We ran r2SCAN+SOC on cubic PrN2 (praseodymium nitride) in No. 225 (pressure: 6 GPa) and found that its electronic DOS in a window of about ±0.2 eV centered on the Fermi energy is 1.204 states/eV per atom.